Relaxed structures from a DFT study of a Ga vacancy near the interface of Al2O3 on Ga-terminated GaAs(001)

They can include metastable forms and reference structures, such as a clean host or a free molecule. Learned potentials proposed many of the starting structures, and made any amorphous part.

A periodic cell (Al112As96Ga111H4O190, charge -1), relaxed in HSE06:
513
Lattice="11.3358 11.3358 0 -11.3358 11.3358 0 -0.0466 0.1965 31.2178" pbc="T T T"
Ga 8.662 8.693 0.15
O 1.744 4.09 0.228
Ga -2.673 8.692 0.156
Ga -8.775 8.823 0.224
Ga 2.571 8.822 0.225
O 1.74 15.425 0.23
Ga -11.207 11.253 0.316
Ga 0.133 11.252 0.319
Ga -3.172 14.085 0.253
Ga 8.166 14.08 0.253
Ga -5.536 16.833 0.32
Ga 5.801 16.832 0.325
Ga -6.077 11.808 0.484
Ga 5.264 11.806 0.478
Ga 2.86 2.905 0.972
Ga 2.863 14.241 0.968
As -1.523 4.289 1.384
As -1.524 15.63 1.381
As 1.258 7.151 1.467
As -4.272 7.261 1.487
As 7.065 7.262 1.483
As 1.251 18.488 1.466
As -1.443 10.047 1.739
As 9.889 10.048 1.736
As -7.245 10.057 1.698
As 4.099 10.056 1.699
As -9.996 12.668 1.915
As 1.343 12.671 1.915
As -4.374 12.798 1.867
As 6.963 12.796 1.867
As 4.371 4.437 1.956
As 4.369 15.773 1.956
Ga -2.875 5.734 2.924
Ga -2.876 17.073 2.923
Ga -0.12 2.959 2.997
Ga 2.692 5.843 3.037
Ga -5.738 8.605 2.998
Ga 5.608 8.604 3.003
Ga -0.118 14.304 2.99
Ga 2.689 17.181 3.03
Ga -0.036 8.527 3.058
Ga -0.044 19.862 3.057
Ga -2.89 11.377 3.191
Ga 8.445 11.374 3.193
Ga -8.553 11.343 3.304
Ga 2.791 11.349 3.301
Ga -5.637 14.294 3.335
Ga 5.7 14.296 3.333
As 1.329 4.343 4.447
As -1.481 7.114 4.445
As 1.326 15.691 4.445
As -1.494 1.552 4.509
As -7.187 7.231 4.46
As 4.163 7.224 4.461
As -4.337 9.947 4.52
As 6.998 9.955 4.532
As -1.493 12.898 4.5
As -1.488 18.455 4.45
As -4.2 4.426 4.573
As 1.329 9.919 4.582
As -7.131 12.835 4.618
As 4.209 12.842 4.62
As -4.2 15.762 4.569
As 1.318 21.251 4.588
Ga 2.734 2.94 5.944
Ga -0.06 5.741 5.914
Ga -5.744 5.814 5.889
Ga 5.592 5.797 5.901
Ga -2.887 8.53 5.909
Ga 8.438 8.53 5.921
Ga -0.074 11.437 5.907
Ga 11.251 11.422 5.926
Ga 2.738 14.293 5.935
Ga -0.068 17.082 5.919
Ga -2.863 2.939 5.988
Ga 2.792 8.575 5.988
Ga -5.71 11.39 5.982
Ga 5.629 11.408 5.999
Ga -2.86 14.283 5.984
Ga 2.762 19.895 6
As 4.193 4.354 7.322
As -1.475 9.989 7.306
As 9.838 9.989 7.336
As 1.339 12.844 7.34
As 4.186 15.727 7.31
As 1.339 1.487 7.357
As -1.446 4.34 7.382
As 1.36 7.144 7.355
As -4.314 7.163 7.362
As 7.004 7.166 7.367
As -7.143 9.978 7.382
As 4.196 10.001 7.394
As -4.285 12.83 7.355
As 7.043 12.853 7.383
As -1.451 15.685 7.389
As 1.311 18.493 7.397
Ga -5.743 14.235 8.743
Ga 5.601 14.314 8.748
Ga -0.066 2.9 8.799
Ga -2.883 5.747 8.792
Ga 2.803 5.763 8.778
Ga -5.713 8.58 8.801
Ga -0.04 8.608 8.762
Ga 5.609 8.584 8.819
Ga -8.581 11.384 8.78
Ga -2.858 11.403 8.757
Ga 2.771 11.444 8.78
Ga 8.452 11.401 8.792
Ga -0.062 14.244 8.794
Ga -2.907 17.082 8.791
Ga 2.774 17.096 8.782
Ga -0.126 19.924 8.835
As 4.181 12.912 10.137
As 1.386 4.317 10.151
As -1.449 7.179 10.178
As 4.177 7.184 10.225
As -4.262 9.998 10.178
As 1.381 10.004 10.2
As 6.995 10.049 10.208
As -7.131 12.786 10.157
As -1.456 12.793 10.21
As 9.857 12.814 10.222
As -4.299 15.609 10.171
As 1.345 15.683 10.175
As 7.037 15.676 10.219
As 4.182 18.521 10.211
As 1.337 21.328 10.241
As -1.61 18.544 10.28
Ga 2.736 2.831 11.538
Ga -5.718 5.784 11.624
Ga 0.033 5.786 11.57
Ga -2.858 8.587 11.616
Ga -5.681 11.398 11.592
Ga 5.549 11.491 11.587
Ga -2.912 14.171 11.625
Ga 2.741 14.256 11.588
Ga -5.737 17.017 11.552
Ga -0.082 17.112 11.563
Ga 2.865 8.716 11.709
Ga -0.002 11.418 11.654
Ga 11.248 11.403 11.683
Ga 8.426 14.212 11.66
Ga 2.765 19.911 11.68
Ga 8.253 8.636 11.769
As -1.381 4.335 12.928
As -7.16 15.555 12.875
As -1.444 15.623 12.938
As 1.455 7.139 13.04
As -4.324 7.246 13.045
As -7.077 10.014 13.033
As 4.153 15.685 12.963
As 1.37 1.509 13.064
As -1.392 9.936 13.061
As 4.449 9.983 13.063
As 9.828 9.98 13.106
As -4.306 12.753 13.101
As 1.421 12.829 13.084
As 7.011 12.805 13.097
As 1.316 18.459 13.053
As 6.801 7.072 13.169
Ga -2.814 5.756 14.25
Ga -2.873 17.011 14.306
Ga 3.145 5.843 14.357
Ga 3.057 11.446 14.374
Ga -8.45 11.467 14.437
Ga -5.805 14.253 14.397
Ga -0.031 14.292 14.43
Ga 5.506 14.277 14.403
Ga 0.071 3.092 14.468
Ga 0.045 8.519 14.499
Ga -2.856 11.269 14.485
Ga 2.767 17.032 14.451
Ga -0.063 19.895 14.508
Ga -5.779 8.594 14.582
Ga 8.448 11.371 14.586
As 4.975 7.519 14.884
As -4.33 4.451 15.577
As -4.336 15.695 15.67
As -1.377 1.597 15.793
As -9.77 9.947 15.78
As 1.713 9.889 15.756
As -1.396 12.757 15.794
As -1.538 18.391 15.844
As 1.596 4.451 15.925
As -1.457 7.027 15.851
As 4.006 18.531 15.891
As 7.068 9.975 16.021
As -7.195 12.952 15.977
As 4.16 12.97 16.008
As 1.347 15.651 15.964
As -4.236 9.928 16.074
Ga 5.67 6.125 16.75
Ga -3.063 14.132 16.9
Ga 8.257 14.257 16.903
Ga -5.711 5.813 17.038
Ga 0.325 11.473 16.956
Ga -11.093 11.558 16.972
Ga -5.512 11.702 17.229
Ga 5.92 11.721 17.217
Ga 0.248 5.975 17.318
Ga -3.136 8.003 17.336
Ga 0.129 17.326 17.324
Ga -3.123 19.565 17.33
Ga 2.436 2.737 17.582
H 4.554 5.476 17.624
Ga 2.413 14.06 17.584
Ga 2.645 19.915 17.674
O 6.693 7.267 17.915
Ga 2.516 8.79 17.861
O -4.308 13.047 17.91
O 7.021 13.169 17.906
O 0.907 19.019 17.916
O -4.672 7.149 17.965
O 0.904 7.714 17.96
H 5.03 16.081 18.046
O -10.001 12.589 18.184
O 1.322 12.56 18.187
O -0.116 10.395 18.437
O -0.142 21.769 18.435
O -2.607 3.731 18.475
O 4.228 8.389 18.545
O -2.606 14.959 18.465
O -7.023 8.383 18.654
O -6.528 11.211 18.709
O 4.834 11.233 18.677
Al -0.285 8.7 18.83
Al -0.218 20.059 18.814
O -0.032 5.073 18.914
O -1.94 8.011 18.88
O -0.09 16.408 18.925
O -1.886 19.37 18.864
O 2.905 3.865 19.006
O 2.817 15.225 19.005
O -9.005 9.985 19.22
O 2.365 10.053 19.3
Al -5.53 7.608 19.543
Al 5.815 7.588 19.473
Al -10.196 11.3 19.541
Al -3.781 13.758 19.499
Al 7.572 13.81 19.499
Al 1.116 11.328 19.58
Al -1.284 3.896 19.686
Al -1.311 15.207 19.693
Al -7.314 9.738 19.792
Al 4.134 9.767 19.755
O -4.978 15.116 20.027
Al 1.401 4.752 20.135
Al -6.114 12.102 20.125
Al 5.238 12.153 20.079
O 6.398 15.125 20.096
Al -6.952 15.344 20.126
Al 4.377 15.401 20.071
Al 1.372 16.086 20.113
O 4.922 6.032 20.186
O 4.909 17.385 20.223
O -2.184 2.332 20.324
O 1.897 6.596 20.296
O -4.409 12.08 20.349
O 6.942 12.104 20.317
O 1.877 17.926 20.289
O 0.365 3.18 20.363
O -4.009 6.909 20.419
O 6.058 9.309 20.361
O -2.227 13.659 20.375
O 0.331 14.497 20.362
O -4.007 18.246 20.376
O -5.266 9.297 20.463
Al -2.466 19.032 20.55
Al -2.471 7.685 20.6
O -0.028 8.596 20.598
O -0.002 19.949 20.595
O -6.966 13.543 20.73
O 4.356 13.574 20.673
Al -4.099 5.2 20.819
O -0.442 11.284 20.78
O 10.901 11.29 20.784
Al -4.131 16.538 20.778
O -2.28 4.937 20.865
O -2.316 16.257 20.851
Al 3.489 6.693 21.024
O -9.472 12.216 21.009
O 1.856 12.235 21.029
Al 3.458 18.02 21.045
O 3.882 8.435 21.113
O -2.601 9.367 21.121
O 8.727 9.372 21.104
O -7.504 8.432 21.171
Al -4.005 10.494 21.221
Al 7.329 10.508 21.175
O -7.052 10.998 21.198
O 4.325 11.028 21.168
O 3.081 4.643 21.288
O 3.079 15.99 21.283
Al 0.585 7.078 21.41
Al -1.596 12.463 21.377
Al 9.738 12.466 21.353
Al 0.566 18.412 21.402
O 0.304 5.308 21.649
Al -0.938 9.802 21.601
O 0.288 16.633 21.641
Al -0.937 21.139 21.581
Al 0.901 2.199 21.674
Al 0.902 13.561 21.692
Al -7.942 12.492 21.829
Al 3.416 12.504 21.793
O -1.456 18.483 22.031
O -1.458 7.147 22.068
Al -6.313 9.265 22.245
Al 5.024 9.264 22.235
O -2.757 11.562 22.247
O 8.566 11.581 22.224
Al -1.342 5.275 22.397
Al -1.361 16.612 22.376
O -4.579 5.209 22.535
O -4.605 16.525 22.5
O -0.568 1.849 22.624
O -0.563 13.177 22.64
O 2.155 2.739 22.832
O 6.475 10.311 22.814
O 2.149 14.102 22.842
O 3.553 6.568 22.898
O -4.861 10.321 22.859
O 3.542 17.886 22.921
Al 2.969 4.469 23.041
O 1.053 7.689 23.016
O -5.3 7.872 23.05
O 6.039 7.868 23.027
Al 2.975 15.825 23.04
O 1.048 19.016 23.014
O -2.315 3.862 23.318
Al -5.949 6.185 23.333
Al 5.383 6.185 23.321
O -0.586 9.69 23.332
O -4.664 13.445 23.27
O 6.672 13.451 23.265
O -2.321 15.196 23.309
O -0.596 21.018 23.322
O 3.984 12.194 23.444
O -7.352 12.182 23.469
Al -4.109 15.132 23.499
Al 7.23 15.135 23.514
O -7.616 9.402 23.606
O 3.715 9.409 23.572
O -6.72 15.717 23.627
O 4.625 15.715 23.627
Al 7.657 11.687 23.745
Al -0.685 7.625 23.826
Al 2.647 7.922 23.787
Al -3.673 11.68 23.766
Al -0.689 18.967 23.81
Al 2.643 19.253 23.788
Al -1.5 2.461 23.998
O -0.697 5.829 24.028
Al -1.501 13.804 24.006
O -0.718 17.172 24.012
Al -4.205 8.867 24.098
Al 7.136 8.863 24.075
O -9.851 12.016 24.276
O 1.49 12.023 24.281
Al -6 12.951 24.281
Al 5.33 12.96 24.27
Al 3.076 10.901 24.437
Al 0.381 10.668 24.476
Al -8.26 10.889 24.46
Al 0.373 21.997 24.465
Al 1.527 2.564 24.611
O 2.013 4.442 24.56
O -3.094 10.19 24.588
O 8.234 10.195 24.564
Al 1.53 13.917 24.613
O 2.016 15.793 24.566
O -2.561 7.812 24.692
O -2.571 19.154 24.673
O -2.575 12.733 24.843
O 8.756 12.732 24.833
O -0.185 3.082 24.962
O 1.769 9.686 25.001
O -0.184 14.432 24.961
O 1.755 21.024 25.011
O -6.033 6.284 25.086
O 5.303 6.287 25.074
O -4.518 15.554 25.148
O -4.915 11.834 25.215
O 6.415 11.833 25.197
O 6.815 15.547 25.161
Al -0.465 4.803 25.395
Al -6.326 15.794 25.408
Al 5.006 15.792 25.412
Al -0.461 16.155 25.383
O 2.324 7.184 25.463
Al -1.85 9.38 25.507
O -6.657 13.984 25.518
O 4.671 13.983 25.513
O 2.319 18.524 25.47
Al -1.862 20.72 25.491
O -0.312 8.175 25.567
O -5.224 8.956 25.633
O 6.107 8.958 25.61
O -0.325 19.507 25.561
O -0.723 10.774 25.83
O -0.734 22.112 25.817
O -7.35 11.393 25.937
O 3.985 11.394 25.918
Al 2.24 5.463 26.012
Al 2.242 16.805 26.02
Al 1.336 8.467 26.219
Al 1.323 19.8 26.224
O -1.944 5.131 26.327
Al -5.481 7.332 26.346
Al 5.857 7.336 26.333
O -1.942 16.472 26.319
O 2.023 2.296 26.369
Al -5.688 10.525 26.375
Al 5.645 10.526 26.358
Al -3.545 12.485 26.418
Al 7.788 12.485 26.407
O 2.02 13.636 26.371
Al -2.375 7.097 26.501
Al -2.371 18.438 26.489
O 3.752 4.873 26.634
Al -7.636 13.063 26.597
Al 3.694 13.059 26.59
O 3.751 16.207 26.641
Al -3.731 4.57 26.716
O 0.623 5.232 26.733
Al -3.728 15.911 26.706
O 0.618 16.579 26.732
O -3.995 6.505 26.822
O -3.993 17.845 26.809
O -3.419 14.117 27.032
O 7.917 14.112 27.032
O -2.454 8.907 27.101
O -2.46 20.247 27.087
Al 10.53 11.081 27.545
O -6.724 7.239 27.586
O 4.615 7.242 27.577
Al -0.803 11.082 27.558
O -4.655 11.492 27.611
O 6.678 11.491 27.597
O 2.083 9.02 27.741
O 2.08 20.355 27.744
Al 0.854 2.295 27.766
O -6.511 9.842 27.847
O 4.824 9.843 27.833
O -2.264 12.02 27.796
O 9.069 12.017 27.791
Al 0.854 13.632 27.77
O -5.294 15.872 27.776
O 6.04 15.865 27.786
O -0.668 3.159 27.984
O -1.389 6.913 27.99
O -10.649 11.889 28.014
O 0.691 11.89 28.022
O -0.667 14.498 27.985
O -1.392 18.254 27.983
Al -0.937 5.171 28.086
Al -0.934 16.513 28.078
Al 4.5 5.546 28.249
O -6.991 13.014 28.212
O 4.343 13.01 28.204
Al 4.499 16.878 28.256
Al -2.328 2.652 28.417
Al -7.6 8.543 28.383
Al 3.74 8.544 28.378
Al -2.328 13.994 28.418
O -0.328 9.697 28.512
O -0.331 21.032 28.5
O -2.724 4.512 28.722
O -2.723 15.854 28.719
Al -1.676 8.542 28.763
Al -6.511 11.317 28.768
Al 4.827 11.316 28.758
Al -1.682 19.881 28.754
Al -9.919 10.353 28.909
Al 1.421 10.352 28.914
O 1.857 2.837 29.105
O 3.016 5.389 29.085
O 1.859 14.172 29.108
O 3.015 16.725 29.091
Al -3.646 11.456 29.213
Al 7.691 11.454 29.202
Al -4.397 4.855 29.276
O -8.321 11.294 29.276
O 3.02 11.291 29.275
Al -4.397 16.194 29.269
Al -8.207 13.053 29.524
Al 3.131 13.05 29.521
O 0.091 5.337 29.574
O 0.09 16.676 29.57
O -5.667 6.018 29.729
O 5.668 6.019 29.723
O -2.915 9.844 29.712
O 8.419 9.841 29.703
Al 1.709 4.577 29.774
Al 1.707 15.913 29.777
O -3.047 13.187 29.868
O 8.289 13.183 29.866
O -7.837 8.486 30.056
O 3.504 8.488 30.052
O -5.331 11.453 30.077
O 6.007 11.452 30.068
H -0.567 0.966 30.403
H -0.565 12.298 30.405
O -1.557 7.72 30.462
O -1.558 19.058 30.455
O 1.178 10.148 30.697
O 1.17 21.484 30.691
O -4.425 15.565 30.904
O 6.912 15.563 30.911
O -7.406 13.304 31.045
O 3.934 13.302 31.041
Ga -0.479 6.253 31.133
Ga -0.483 17.593 31.127
